r2SCAN predicts that Li3H3P2 (space group Pm, no. 6) has a mean distance from the P site to its first shell of neighbours of 1.426 Å.
r2SCAN predicts that BaWP3 (space group C2/m, no. 12) has a mean distance from the P site to its first shell of neighbours of 2.352 Å.
r2SCAN predicts that Ga3BNP3 (space group Cm) has a mean distance from the P site to its first shell of neighbours of 2.233 Å.
r2SCAN predicts that Sr2CP2BrI (space group Cm, no. 8) has a mean distance from the P site to its first shell of neighbours of 1.639 Å.
r2SCAN+D3(BJ) predicts that P2SSe2 (space group C2/m) has a mean distance from the P site to its first shell of neighbours of 2.463 Å.